Simulation summary

Q: What does PBEsol give for SrAl2ZrO6 (space group P4/mmm)?
A: The theoretical density is 5.467 g/cc, the mean distance to the closest neighbouring atom is 1.978 Å, the a is 3.679 Å, the unit cell dimension c is 7.378 Å and the avg. NN distance at the Sr site (12 neighbors) is 2.719 Å.

Q: What does r2SCAN give for AlIr4Ti (space group F-43m, #216)?
A: The theoretical density is 14.76 g/cc, the mean distance to the closest neighbouring atom is 2.702 Å, the a is 7.241 Å and the avg. NN distance at the Ir site (6 neighbors) is 2.560 Å.

Q: What does PBE+D3(BJ) give for InAgBrI (space group P3m1)?
A: The theoretical density is 4.417 g/cc, the mean distance to the closest neighbouring atom is 2.913 Å, the a is 4.621 Å, the unit cell dimension c is 26.19 Å and the avg. NN distance at the In site (7 neighbors) is 3.823 Å.

Q: What does PBE+D3(BJ) give for SnWS2Se2 (space group P-6m2)?
A: The theoretical density is 6.996 g/cc, the mean distance to the closest neighbouring atom is 2.610 Å, the a is 3.307 Å, the unit cell dimension c is 13.14 Å and the avg. NN distance at the Sn site (6 neighbors) is 2.777 Å.

Q: What does PBEsol give for Al6N5P (space group P3m1, #156)?
A: The theoretical density is 3.097 g/cc, the mean distance to the closest neighbouring atom is 1.932 Å, the a is 3.204 Å, the unit cell dimension c is 15.86 Å and the average distance from the Al site to its first coordination shell is 1.923 Å.

Q: What does PBEsol give for perovskite-type BLaRh3 (uniaxial [001] strain of +0.75%)?
A: The theoretical density is 10.07 g/cc, the mean distance to the closest neighbouring atom is 2.286 Å, the distance from boron to the closest atom in its first coordination shell is 2.108 Å, the maximum first-shell B–neighbour separation r_max is 2.128 Å and the strain averaged over the two transverse directions is -0.195 %.

Task: estimate the PBEsol result for AgAl2Co (space group P4/mmm, #123).
Answer: theoretical density 6.726 g/cc, mean distance to the closest neighbouring atom 2.540 Å, a 2.851 Å, unit cell dimension c 6.706 Å and avg. NN distance at the Ag site (14 neighbors) 2.901 Å

Q: What does r²SCAN+D3(BJ) give for In3SbTe6 (space group R3m, #160)?
A: The theoretical density is 6.477 g/cc, the mean distance to the closest neighbouring atom is 2.950 Å, the a is 4.257 Å, the unit cell dimension c is 60.37 Å and the avg. NN distance at the In site (6 neighbors) is 3.010 Å.

Q: What does PBEsol give for AgAsO4Pt2 (space group Immm, #71)?
A: The theoretical density is 10.60 g/cc, the mean distance to the closest neighbouring atom is 1.968 Å, the a is 3.261 Å, the cell parameter along the b axis is 4.712 Å, the unit cell dimension c is 12.99 Å and the avg. NN distance at the As site (8 neighbors) is 2.395 Å.

Task: estimate the r2SCAN result for BCRu2 (space group R-3m, #166).
Answer: theoretical density 9.267 g/cc, mean distance to the closest neighbouring atom 2.163 Å, a 3.248 Å, unit cell dimension c 13.23 Å and avg. NN distance at the Ru site (6 neighbors) 2.176 Å

Task: estimate the PBE result for RuMoN2 (space group P3m1).
Answer: theoretical density 7.816 g/cc, mean distance to the closest neighbouring atom 1.962 Å, a 3.067 Å, unit cell dimension c 5.868 Å and avg. NN distance at the Mo site (4 neighbors) 2.068 Å

Q: What does PBE give for AlAs2In4N3 (space group R3m, #160)?
A: The theoretical density is 5.777 g/cc, the mean distance to the closest neighbouring atom is 2.241 Å, the a is 3.739 Å, the unit cell dimension c is 48.29 Å and the avg. NN distance at the As site (4 neighbors) is 2.586 Å.